DFT results

LDA + Landauer transport gives Ru solute at the fcc Cu Σ5 (001) twist boundary (substitutional solute on the Cu site, 3.13 atoms nm⁻²) (remark: the same calculation in r2SCAN missed its lab check on pure metals' clean boundaries; what a magnetic solute adds depends strongly on the functional; the functionals differ on the solute's moment; may not be converged; its magnetic state is unsure) a spin-up resistance-area product of 1.23 fΩ m² and a spin-down specific resistance of 1.23 fΩ m².

r²SCAN + Landauer transport predicts that Co at the Σ5 [001] symmetric tilt grain boundary with (210) boundary plane in fcc Rh (substitutional solute on the Rh site, 1.24 atoms nm⁻²) (remark: this method missed its lab check on pure metals' clean boundaries; what a magnetic solute adds depends strongly on the functional; may not be converged) has a spin-up resistance-area product of 0.712 fΩ m² and a spin-down specific resistance of 0.695 fΩ m².

PBEsol + Landauer transport gives the fcc Cu(111) / 4 atomic planes of CsCl-type RuAl(110) / fcc Cu(111) junction (bottom to top, 18:8:18 surface-cell matching, strain up to 1.6%, close-packed rows parallel, leads aligned) (remark: the same calculation in r2SCAN missed its lab check on sharp joins of pure metals; an idealized interface; its magnetic state is unsure) a spin-up resistance-area product of 3.45 fΩ m² and a spin-down specific resistance of 3.45 fΩ m².

r²SCAN + Landauer transport gives Co at the symmetric tilt GB in hcp Ru with boundary plane (10-13) and tilt axis [1-210] (substitutional solute on the Ru site, 4.5 atoms nm⁻²) (remark: this method missed its lab check on pure metals' clean boundaries; the functionals differ widely on the added resistance; what a magnetic solute adds depends strongly on the functional; the functionals differ on the solute's moment; may not be converged) a spin-up resistance-area product of 0.919 fΩ m² and a spin-down specific resistance of 0.681 fΩ m².

PBEsol + Landauer transport gives Mn substituting for Al at the (211) twin boundary in θ-CuAl2 (boundary loaded with 1.36 solute atoms per nm²) (remark: the same calculation in r2SCAN missed its lab check on pure metals' clean boundaries; may include another fault beside the boundary; what a magnetic solute adds depends strongly on the functional; may not be converged) a spin-up resistance-area product of 2.04 fΩ m² and a spin-down specific resistance of 1.94 fΩ m².

r²SCAN + Landauer transport predicts that Mn at the Σ11 (113)[1-10] symmetric tilt grain boundary in fcc Ir (substituting for Ir, 1.17 solute atoms per nm²) (remark: this method missed its lab check on pure metals' clean boundaries; what a magnetic solute adds depends strongly on the functional; may not be converged) has a spin-up resistance-area product of 0.657 fΩ m² and a spin-down specific resistance of 0.695 fΩ m².

PBEsol + Landauer transport predicts that the bcc Mo(110)/O (28.4 at./nm²)/fcc Cu(111) stack (stack order bottom → top, 11:14 coincidence-lattice match, strained by at most 1.7%, twist angle 4° between consecutive crystals' close-packed rows) (remark: the same calculation in r2SCAN missed its lab check on sharp joins of pure metals; an idealized interface; its magnetic state is unsure) has a spin-up resistance-area product of 9.60 fΩ m² and a spin-down specific resistance of 8.94 fΩ m².

PBEsol + Landauer transport predicts that Mn segregated to the Σ3 (112)[1-10] coherent twin STGB in body-centred cubic Mo (substitutional solute on the Mo site, 8.22 atoms nm⁻²) (remark: the same calculation in r2SCAN missed its lab check on pure metals' clean boundaries; the solute changed the boundary's structure; the functionals differ widely on the added resistance; what a magnetic solute adds depends strongly on the functional; may not be converged) has a spin-up resistance-area product of 1.51 fΩ m² and a spin-down specific resistance of 1.60 fΩ m².

LDA + Landauer transport predicts that the Σ5 (430)/(100)[001] asymmetric tilt grain boundary in fluorite CoSi2 (remark: the same calculation in r2SCAN missed its lab check on pure metals' clean boundaries; its magnetic state is unsure) has a spin-up resistance-area product of 4.95 fΩ m² and a spin-down specific resistance of 4.95 fΩ m².

LDA + Landauer transport gives the Σ75 (7-51)[11-2] symmetric tilt grain boundary in CsCl-type RuAl (remark: the same calculation in r2SCAN missed its lab check on pure metals' clean boundaries; its magnetic state is unsure) a spin-up resistance-area product of 1.98 fΩ m² and a spin-down specific resistance of 1.98 fΩ m².

r²SCAN + Landauer transport predicts that the hcp Ti(0001) / Si-terminated fluorite CoSi2(111) junction (stack order bottom → top, 12:7 coincidence-lattice match, strained by at most 1.1%, twist angle 11° between consecutive crystals' close-packed rows) (remark: this method missed its lab check on sharp joins of pure metals; an idealized interface; may not be converged) has a spin-up resistance-area product of 11.6 fΩ m² and a spin-down specific resistance of 6.61 fΩ m².

PBEsol + Landauer transport predicts that the Σ5 (201) twin boundary in B20 CoSi (remark: the same calculation in r2SCAN missed its lab check on pure metals' clean boundaries; sensitive to the cell, as the crystal has few channels; its magnetic state is unsure) has a spin-up resistance-area product of 74.0 fΩ m² and a spin-down specific resistance of 74.0 fΩ m².

r²SCAN + Landauer transport predicts that the (20-23)[1-210] symmetrical tilt boundary in hexagonal close-packed titanium (remark: this method missed its lab check) has a spin-up resistance-area product of 3.72 fΩ m² and a spin-down specific resistance of 3.64 fΩ m².

PBEsol + Landauer transport predicts that the junction of (0001)-oriented hcp titanium with (110)-oriented bcc tungsten (lowest layer listed first, 14 and 15 surface cells matched, strain within 1%, close-packed rows parallel) (remark: the same calculation in r2SCAN missed its lab check; an idealized interface; may not be converged; its magnetic state is unsure) has a spin-up resistance-area product of 5.44 fΩ m² and a spin-down specific resistance of 5.44 fΩ m².

PBEsol + Landauer transport gives the B20 CoSi(001) / 4 atomic planes of hcp Ru(0001) / B20 CoSi(001) junction (stack listed bottom to top, 5:15:5 surface unit cells, maximum strain 1.7%, twist between close-packed rows of successive crystals 3° then 3°) (remark: the same calculation in r2SCAN missed its lab check on sharp joins of pure metals; an idealized interface; sensitive to the cell, as the crystal has few channels; its magnetic state is unsure) a spin-up resistance-area product of 60.5 fΩ m² and a spin-down specific resistance of 60.4 fΩ m².

PBEsol + Landauer transport gives Mn_Al at the Σ5(310)[001] STGB in NiAl (CsCl structure) (boundary loaded with 3.86 solute atoms per nm²) (remark: the same calculation in r2SCAN missed its lab check on pure metals' clean boundaries; what a magnetic solute adds depends strongly on the functional; may not be converged) a spin-up resistance-area product of 1.14 fΩ m² and a spin-down specific resistance of 1.55 fΩ m².